DFT-r2SCAN predicts that TiZnF6 [C2/m] has an E_f of -3.28 eV/atom.
DFT (LDA) gives LaAsO3 [R3m] an E_f of -2.58 eV/atom.
PET-OMAD-S (machine-learned potential) gives AlW [Fd-3m] an E_f of 0.01 eV/atom.
PBEsol+D3 gives SnBa6S8 [Fm-3m] (remark: doubtful: it includes the strain energy of another functional's geometry) an E_f of -1.96 eV/atom.
optB86b-vdW predicts that AlMoTaTi3 [I4/mmm] has an E_f of -0.15 eV/atom.
MACE-MPA-0 (machine-learned potential) gives Mn4Mo [I4/m] an E_f of 0.06 eV/atom.
DFT-PBEsol gives Ba4SbBiO [I4mm] an E_f of -1.54 eV/atom.
DFT-r2SCAN predicts that Na2LiRhH6 [Fm-3m] has an E_f of -0.43 eV/atom.